First-principles data

| compound | symmetry | case | theory | remark | result |
|---|---|---|---|---|---|
| Mg-Cu-Bi compound Mg14CuBi | P-6m2, no. 187 | Mg-site Li (Li_Mg) (next to 12 Mg), substitution level 1/28 | vdW-DF3-opt1 | - | density of states within about 0.4 eV of the Fermi level 0.418 states/eV per atom |
| Y-Cu-Ga compound YCu4Ga6 | P-6m2, no. 187 | - | HSE06 hybrid DFT | - | density of states within about 0.4 eV of the Fermi level 0.278 states/eV per atom |
| La-Ir-Sn compound La5Ir2Sn | Fmmm, no. 69 | neutral interstitial Sn (Sn_i), 32 atoms/cell | r²SCAN+SOC | - | density of states within about 0.4 eV of the Fermi level 0.790 states/eV per atom |
| Ti-Fe compound Ti3Fe | C2/m, no. 12 | - | optPBE-vdW | - | density of states within about 0.4 eV of the Fermi level 1.060 states/eV per atom |
| Ti3C2Si | P6_3/mmc, no. 194 | Si-site Mg (Mg_Si), substitution level 1/8 | r2SCAN meta-GGA | - | density of states within about 0.4 eV of the Fermi level 0.311 states/eV per atom |
| Zr-Zn compound Zr2Zn3 | P4/mbm, no. 127 | neutral interstitial Zr (Zr_i), 30 atoms/cell | HSE06 hybrid DFT | - | density of states within about 0.4 eV of the Fermi level 0.500 states/eV per atom |
| Pd-Au compound Pd7Au | Fm-3m, no. 225 | Pd-site Li (Li_Pd) (next to 2 Au and 10 Pd), substitution level 1/28 | r2SCAN meta-GGA | - | density of states within about 0.4 eV of the Fermi level 1.381 states/eV per atom |
| vanadium niobium molybdenum sulfide (V2NbMoS8) | Imm2, no. 44 | vanadium-site Hf (Hf_V), substitution level 1/4 | DFT (PBEsol) | - | density of states within about 0.4 eV of the Fermi level 0.635 states/eV per atom; net spin moment of the cell 0.000 μB; largest spin moment on one atom 0.000 μB |
| La2Ni3MnGe4 | P-4m2 | Al substituting for Ge (site 1 of 3), 1 in 16 | r2SCAN meta-GGA | - | density of states within about 0.4 eV of the Fermi level 0.533 states/eV per atom; spin polarisation near the Fermi level 2.44 %; net spin moment of the cell 14.77 μB; largest spin moment on one atom 3.817 μB |
| Y6BiO12 | R-3 | N substituting for O (4-fold site), 8.33% N | HSE06 hybrid DFT | - | density of states within about 0.4 eV of the Fermi level 0.000 states/eV per atom |
| YAlSi | I41md | neutral Y vacancy, 30-atom cell | HSE06 hybrid DFT | - | density of states within about 0.4 eV of the Fermi level 0.239 states/eV per atom |
| lanthanum hafnium rhodium germanide (La2HfRh4Ge3) | P-4m2, no. 115 | neutral vacant Rh site (Vac_Rh) (site 1 of 3), 30 atoms/cell | r²SCAN+SOC | - | density of states within about 0.4 eV of the Fermi level 0.570 states/eV per atom |
| Au-Cu-Sn compound AuCuSn2 | P3m1, no. 156 | - | HSE06 hybrid DFT | - | density of states within about 0.4 eV of the Fermi level 0.294 states/eV per atom |
| gold silver telluride (Au2AgTe4) | C2/c, no. 15 | neutral N interstitial defect (N_i), 28 atoms/cell | optPBE-vdW | - | density of states within about 0.4 eV of the Fermi level 0.403 states/eV per atom |
| Sc-Ni-Zn compound ScNi4Zn | F-43m, no. 216 | neutral vacant Ni site (Vac_Ni), 24 atoms/cell | DFT-LDA | - | density of states within about 0.4 eV of the Fermi level 0.852 states/eV per atom |
| hafnium zirconium carbide (Hf4Zr3C7) | Cm, no. 8 | C-site N (N_C) (site 4 of 7), substitution level 1/21 | r²SCAN+D3(BJ) | - | density of states within about 0.4 eV of the Fermi level 0.131 states/eV per atom |
| La2PtAuGe4 | P-1 | - | mBEEF | doubtful | density of states within about 0.4 eV of the Fermi level 0.333 states/eV per atom |
| Sc4RuIr3 | I4/mmm | Nb substituting for Sc, 1 in 16 | DFT (PBEsol) | - | density of states within about 0.4 eV of the Fermi level 0.269 states/eV per atom |
| sudovikovite (PtSe2) | - | neutral antisite Se on the Pt sublattice (Se_Pt), 27 atoms/cell | DFT (PBEsol) | doubtful | density of states within about 0.4 eV of the Fermi level 0.279 states/eV per atom |
| Bi2Te3-type In2Te3 | - | - | r²SCAN+D3(BJ) | - | density of states within about 0.4 eV of the Fermi level 0.289 states/eV per atom |
| W3ReS2Se6 | Pm, no. 6 | - | rVV10 | - | density of states within about 0.4 eV of the Fermi level 0.214 states/eV per atom |
| Ba-Au compound Ba4Au3 | P-1, no. 2 | Ba-site La (La_Ba) (5-fold site), substitution level 1/20 | HSE06 hybrid DFT | - | density of states within about 0.4 eV of the Fermi level 0.625 states/eV per atom |
| Co4Pd3 | P3m1 | - | AM05 | - | density of states within about 0.4 eV of the Fermi level 1.103 states/eV per atom; spin polarisation near the Fermi level -66.42 %; largest spin moment on one atom 1.960 μB |
| Yb-Ni-Al compound YbNiAl | P31m, no. 157 | - | HSE06 hybrid DFT | - | density of states within about 0.4 eV of the Fermi level 0.531 states/eV per atom |
| iridium aluminum oxide (IrAl2O6) | P4_2/mnm, no. 136 | Al-site Zn (Zn_Al), substitution level 1/8 | HSE06 hybrid DFT | - | density of states within about 0.4 eV of the Fermi level 0.213 states/eV per atom |
| Ir5Al6 | C2/m | Sn substituting for Al (12-fold site), 1 in 18 | GAM | - | density of states within about 0.4 eV of the Fermi level 0.268 states/eV per atom |
| titanium selenide (Ti5Se4) | I4/m, no. 87 | Ti-site W (W_Ti) (7-fold site), substitution level 1/15 | r²SCAN+SOC | - | density of states within about 0.4 eV of the Fermi level 0.643 states/eV per atom |
| Au-Zn-Cu compound Au3Zn5Cu3 | Cm, no. 8 | - | r²SCAN+SOC | - | density of states within about 0.4 eV of the Fermi level 0.252 states/eV per atom |
| Ta-Mo compound Ta2Mo3 | R-3m, no. 166 | neutral vacant Mo site (Vac_Mo) (next to 4 Mo and 4 Ta), 35 atoms/cell | MS-PBEl | - | density of states within about 0.4 eV of the Fermi level 0.615 states/eV per atom |
| Ba-Cd compound BaCd2 | Imma, no. 74 | - | r2SCAN meta-GGA | - | density of states within about 0.4 eV of the Fermi level 0.748 states/eV per atom |
| Sc-Ag-Al compound ScAgAl | P-62c, no. 190 | - | r²SCAN+D3(BJ)-ATM | - | density of states within about 0.4 eV of the Fermi level 0.442 states/eV per atom |
| Sc-Pd-Sn compound ScPd6Sn2 | P-62m, no. 189 | neutral antisite Sc on the Pd sublattice (Sc_Pd) (13-fold site), 27 atoms/cell | v2-sregTM | - | density of states within about 0.4 eV of the Fermi level 0.327 states/eV per atom |